Computed values

LDA gives the (11-20) NiPd surface (space group R-3m) (6.6-Å-thick slab) a magnetic moment per atom of 0.52 μB per atom. LDA predicts that the (100) surface of HgTe (space group I-4m2) (8.8 Å film) has a D(E) averaged from about 0.2 eV below to about 0.2 eV above E_F of 0.378 states/eV per atom. PBE+D3(BJ) gives a two-dimensional (2D) nanosheet of ordered In0.5Al0.25Ga0.25Se (remark: doubtful) a conduction band minimum below the vacuum level of 4.09 eV. MACE-MPA-0+D3(BJ) (machine-learned potential) predicts that the (010) surface of TiSiN2O (space group Cc) (5.8 Å film) has a γ_surf of 1.56 J/m^2. r2SCAN+D3(BJ) predicts that Va(Pt)× (site 1 of 3) in Zr2Pt3S3Se7 (space group P3m1) (vs. pure elements, 45 atoms/cell) has a formation energy of 4.45 eV. PET-MAD-S 1.6 (machine-learned potential) predicts that a neutral Se-on-Sn antisite in SnPt2Se6 (space group R-3) (36-atom cell, from the pure elements) (remark: doubtful: it includes the strain energy of another functional's geometry) has a formation energy of 1.91 eV. revPBE gives Mg3NiF8 (space group P2/m) a maximum local spin moment of 1.710 Bohr magnetons. PET-MAD-S 1.6 (machine-learned potential) predicts that Si(Ge) (next to 3 Ir and 6 Pd) in IrPdGe (space group P31m) (site fraction 1/9) has a substitution energy E_sub of -0.87 eV. PBEsol predicts that the (100) Pd2Ni5 surface (space group C2/m) (8.0-Å-thick slab) has a D(E) averaged from about 0.2 eV below to about 0.2 eV above E_F of 1.765 states/eV per atom, a spin polarization P close to the Fermi level of -77.91 % and a maximum local spin moment of 0.824 Bohr magnetons. WC predicts that a (100) surface slab of Pd2InSb (thickness t ≈ 8 Å (ordered-cell indices)) has a work function Φ of 4.55 eV. Experiment gives bulk PbTe (rocksalt, Fm-3m) a smallest direct gap of 0.32 eV (300 K, direct). HSE06 predicts that the (010) PbTe surface (space group P63/mmc) (11.6-Å-thick slab) has a computed smallest direct gap of 0.788 eV. PBE predicts that the (110) surface of TiTaRu2 (space group P4/mmm) (4.3 Å film) (remark: doubtful) has a D(E) averaged from about 0.2 eV below to about 0.2 eV above E_F of 0.824 states/eV per atom. In the lab, InAs (zincblende, F-43m) shows an electron affinity of 4.9 eV (298 K). PBE predicts that the (11-20) surface of wurtzite InAs (space group P63mc) (8.5 Å film) has a conduction band minimum below the vacuum level of 3.70 eV. vdW-DF2 predicts that a two-dimensional (2D) nanosheet of InSbTe3 (space group R3m) (3L) (remark: doubtful) has a work function Φ of 5.29 eV. HSE06@PBE predicts that ordered Cd0.375Zn0.625S (space group Pm) has a computed bandgap of 2.80 eV. r2SCAN+rVV10 gives WReS2Te2 (space group Pm) a D(E) averaged from about 0.4 eV below to about 0.4 eV above E_F of 0.379 states/eV per atom, a spin polarization P close to the Fermi level of 10.33 % and a maximum local spin moment of 0.502 Bohr magnetons. PBE gives Ga(S)× in a sheet of GaS (36-atom supercell) a total magnetic moment per cell of 1 Bohr magnetons and a maximum local spin moment of 0.127 Bohr magnetons. PBEsol predicts that Ni(Pt) in RhPt (space group R-3m) (25% Ni doping) has a cell length a of 2.688 Å, a c of 13.21 Å, an average nearest-neighbor distance at the 12-coordinate dopant site of 2.691 Å and a relative variation of the volume per atom of -3.474 %. PBEsol predicts that FeCu5PtNi (space group Amm2) has a magnetic moment per atom of 0.45 μB per atom. LDA predicts that Te(S)× (next to 2 Bi and 4 Sc) in a sheet of ScBiSSeTe (20-atom supercell) has a geometric thickness (center to center of the outermost atoms) of 6.804 Å, an average outward breathing displacement of the defect's nearest neighbours of 0.142 Å and a maximum change in position of a host atom of 0.260 Å. MACE-MPA-0 (machine-learned potential) gives Ga3SbS4 (space group I4/mmm) a G_Hill of 22.75 GPa, a polycrystalline Young's modulus (Hill) of 60.32 GPa, a c11 of 120.6 GPa, a c12 of 33.40 GPa, a c13 of 28.12 GPa and a c33 of 100.4 GPa. PBEsol predicts that a neutral N vacancy (next to 4 Ge) in Ge5SiN8 (space group R-3m) (28-atom cell, from the pure elements) has a formation energy of 2.83 eV. PBE predicts that the (010) LaNiC2 surface (space group Amm2) (4.6-Å-thick slab) has a work function Φ of 3.31 eV. MACE-MPA-0 (machine-learned potential) predicts that the (001) FeSb2 surface (space group Pnnm) (4.7-Å-thick slab) has a γ_surf of 0.88 J/m^2.